Computed values

Within r2SCAN with HSE06 band edges, a F dopant on an O site in Zr3GeO8 [I-42m] (Wyckoff position 8i (0.21, 0.21, 0.41), at the chemical potential limit that most favours the defect) (remark: further charges may be stable) is found to have a defect formation energy at mid-gap of 0.25 eV.

An interstitial H atom in monazite-type bismuth orthophosphate (at the chemical potential limit most favorable to the defect) was studied in r2SCAN with HSE06 band edges, where its defect formation energy at mid-gap equals 0.43 eV.

A Co dopant on a Mo site in monoclinic double perovskite Sr2CaMoO6 (at the chemical potential limit most favorable to the defect) was studied in r2SCAN with HSE06 band edges, where its defect formation energy at mid-gap equals 1.94 eV.

Ca vacancy in Ca2Al2O5 [Fmmm] (in the growth that favours it most) was studied in r2SCAN with HSE06 band edges (remark: further charges may be stable), where its defect formation energy at mid-gap equals 0.71 eV.